We ran PBE0-D3(BJ)/SMD//B3LYP-D4 on the aqueous cleavage of the Hf-O bond of Hf(OH)2F-OHf(OH)3 (a cluster model of HfO2) by OH⁻ (3 further explicit waters, etchant at 1 mol/L, hydrolysis) (remark: this method missed its lab check; includes the metal's uptake of water; the metal may hold too few waters; forms with a further bridge, which can be much lower, were left out) and found that its Gibbs energy of the reactant complex relative to the separated reactants (25 °C) is -128.6 kJ/mol, its Gibbs energy of the transition state relative to the separated reactants (Hf-O breaks, 25 °C) is -77.7 kJ/mol and its Gibbs energy of the product complex relative to the separated reactants (25 °C) is -86.1 kJ/mol. We ran PBEsol on r²SCAN+rVV10 geometries on a Pca2_1 HfO2 (001) slab in vacuum (6 cation layers) (polar axis c, 1×2 cell, with 2 × (OH⁻ added on the positive face and H⁺ added on the negative face), doped with 1 Ti for Hf per 52 Å² cell, dopants in the outermost cation layer at the polarization's negative face) (remark: not checked against measurements) and found that its solution energy (taking up rutile TiO2 and giving off monoclinic HfO2) is -0.401 eV per Ti. We ran rev-vdW-DF2 on an ordered monolayer of the phosphonic acid C11H25O3P (R-PO(OH)2 → RPO3H* + ½ H2, R = undecyl) on bare Cu(111) (3.64 molecules per nm², 1 per cell) and found that its number of gauche bonds in the tails is 0 per cell, its mean number of bonds to the surface is 3 per molecule and its mean bond length from the molecule's O to the surface's Cu is 2.15 Å. When one Ga atom replacing one Al atom 5.4 Å under the Al-terminated (110) face of Al3Ti is calculated with rev-vdW-DF2, the height of Ga above the clean surface's top atoms is -5.36 Å, the displacement of Ga from the lattice site is 0.01 Å, the distance from Ga to the nearest Al is 2.70 Å, the distance from Ga to the nearest Ti is 2.85 Å, the Bader charge of Ga is -1.07 e and the largest displacement of a host atom is 0.01 Å. We ran r²SCAN+rVV10 on O-substituted wurtzite Al0.75Sc0.25N (anion-site fraction 6.25%) with compensating cation vacancies (cation-site fraction 2.08%) (stress-free, one quasi-random Al35Sc12N45O3 cell) and found that its static permittivity perpendicular to c (at fixed strain) is 8.85 and its static permittivity along c (at fixed strain) is 11.52. When an O atom (bonded to 1 In and 2 Ga at 1.85 to 2.23 Å) (the higher in coupling of 2 such) in amorphous In-Ga-Zn-O (In:Ga:Zn = 1:2:1) (defect-free, quenched sample 1) is calculated with HSE06 on r²SCAN geometries (remark: such values missed their lab check; a learned potential made the glass), the quadrupole coupling C_Q of ¹⁷O is 5.06 MHz. We ran HSE06 on r²SCAN+rVV10 geometries on polar orthorhombic (Pca21) ZrO2 with Ge on 6.25% of the cation sites ((111) film at 0% biaxial strain, one quasi-random Zr30Ge2O64 cell, uniform polarization reversal with the polar and spacer layers swapping roles) (remark: not checked against measurements) and found that its switching barrier is 16.4 meV per formula unit. We ran ωB97M-V/SMD//B3LYP-D4 on the aqueous-phase scission of the Si-C linkage by HF in the Si(CH3)2(OH)-CH3 cluster representing a low-κ SiCOH dielectric (3 further explicit waters, etchant at 1 mol/L, an alternative to the lowest path found, direct path with no adduct) (remark: this method missed its lab check) and found that its Gibbs energy barrier at 25 °C (largest rise from the reactants or any minimum reached first) is 175.5 kJ/mol.